Simulation summary

r²SCAN ΔSCF on r²SCAN+rVV10 geometries gives a surface Ta atom (bonded to 5 N, and to Cl of the adsorbate; 0.5 Å below the adsorbate-free surface's top heavy atom) beside reacted SiH3Cl (split into SiH2 (on N and Ta), H (on Ta) and Cl (on Ta)) on clean (100) facet of the cubic polymorph of TaN (distorted structure) (areal coverage of 0.65 per square nanometer) (remark: its lab check passed, but had no case like this; the thin slab distorts; the surface is metastable, as it has a lower form; the slab is probably too thin, so it may be 0.4 eV off; its calibration, in a metal, may not carry over; other products may be lower) a core-level Ta 4f7/2 binding energy (from the Fermi level, calibrated to one measured line) of 24.03 eV.
RPBE ΔSCF on r²SCAN+rVV10 geometries gives a surface Ta atom (bonded to 10 Ta, and to N of the adsorbate; 0.3 Å above the adsorbate-free surface's top heavy atom; one of 2 alike) beside intact adsorbed SiMe2(NMe2)2 on Ta(110) (clean surface) (areal coverage of 0.81 per square nanometer) (remark: its lab check passed, but had no case like this; at best metastable, as a reacted form is lower) a core-level Ta 4f7/2 binding energy (from the Fermi level, calibrated to one measured line) of 22.21 eV and a core-level Ta 4f7/2 binding-energy shift (relative to the substrate's own line) of 0.65 eV.